Simulation summary

Crystal, Space group, Functional, Result
MgYAu2Cd2, P-3m1, PET-OMAD-S (machine-learned potential), G_Hill 24.47 GPa; aggregate Young's modulus Y (VRH) 66.64 GPa; c11 143.5 GPa; c12 96.07 GPa; c13 44.17 GPa; c33 100.7 GPa
PtCd3, P4/mmm, PET-OMAD-S (machine-learned potential), G_Hill 26.64 GPa; aggregate Young's modulus Y (VRH) 72.60 GPa; c11 136.7 GPa; c12 74.80 GPa; c13 67.19 GPa; c33 108.6 GPa
Zn6S3TeSe2, C2, PET-OMat-S (machine-learned potential), "G_Hill 28.75 GPa; aggregate Young's modulus Y (VRH) 74.08 GPa; frequency of the highest optical mode at Γ in the computed cell 281.4 1/cm; E_mix (ref. Zn2STe and Zn2SSe, both P-4m2) 4.229 meV atom⁻¹; Poisson's ratio (Voigt–Reuss–Hill average) 0.288; longitudinal sound speed in the polycrystalline material 4.533 km s⁻¹"
Zr4TiGa, P4/mmm, PET-OMat-S (machine-learned potential), G_Hill 25.73 GPa; aggregate Young's modulus Y (VRH) 70.57 GPa; c11 118.9 GPa; c12 65.97 GPa; c13 86.26 GPa; c33 111.2 GPa
Sc3Zn2Ge, P-3m1, PET-MAD-S 1.6 (machine-learned potential), G_Hill 36.97 GPa; aggregate Young's modulus Y (VRH) 95.58 GPa; c11 143.8 GPa; c12 55.74 GPa; c13 42.09 GPa; c33 127.3 GPa
CoPt3, C2/m, PET-OMat-S (machine-learned potential), G_Hill 78.37 GPa; aggregate Young's modulus Y (VRH) 209.5 GPa; Poisson's ratio (Voigt–Reuss–Hill average) 0.337; longitudinal sound speed in the polycrystalline material 4.175 km s⁻¹; polycrystalline transverse sound velocity 2.072 km s⁻¹; θD^el 282.9 K
Ta6NiPt3, Amm2, EAM (force field), "G_Hill 44.48 GPa; aggregate Young's modulus Y (VRH) 123.1 GPa; frequency of the highest optical mode at Γ in the computed cell 171.3 1/cm; E_mix (ref. Ta3Ni2 and Ta3Pt2, both I4/mmm) -7.935 meV atom⁻¹; Poisson's ratio (Voigt–Reuss–Hill average) 0.383; longitudinal sound speed in the polycrystalline material 3.703 km s⁻¹"
Nb3HfCN3, I4mm, MACE-MPA-0 (machine-learned potential), G_Hill 95.90 GPa; aggregate Young's modulus Y (VRH) 258.6 GPa; c11 604.6 GPa; c12 168.0 GPa; c13 163.5 GPa; c33 405.1 GPa
Cd2Hg2S3Te, Pc, PET-OMat-S (machine-learned potential), "G_Hill 14.72 GPa; aggregate Young's modulus Y (VRH) 39.85 GPa; frequency of the highest optical mode at Γ in the computed cell 261.3 1/cm; E_mix (ref. Hg4S3Te and Cd4S3Te, both Pmn21) 3.044 meV atom⁻¹; Poisson's ratio (Voigt–Reuss–Hill average) 0.353; longitudinal sound speed in the polycrystalline material 3.259 km s⁻¹"
Ti4SiCN2, Pmm2, DFT-PBEsol, G_Hill 30.69 GPa; aggregate Young's modulus Y (VRH) 85.98 GPa; Poisson's ratio (Voigt–Reuss–Hill average) 0.401; longitudinal sound speed in the polycrystalline material 6.598 km s⁻¹; polycrystalline transverse sound velocity 2.688 km s⁻¹; θD^el 388.5 K
BaSrPtSi, R3m, MACE-MPA-0 (machine-learned potential), G_Hill 9.58 GPa; aggregate Young's modulus Y (VRH) 24.84 GPa; c11 52.61 GPa; c12 16.06 GPa; c13 8.46 GPa; c33 25.48 GPa
Co3Ag2Sn, C2/m, PET-OMat-S (machine-learned potential), G_Hill 28.84 GPa; aggregate Young's modulus Y (VRH) 79.22 GPa; Poisson's ratio (Voigt–Reuss–Hill average) 0.373; longitudinal sound speed in the polycrystalline material 3.921 km s⁻¹; polycrystalline transverse sound velocity 1.763 km s⁻¹; θD^el 238.7 K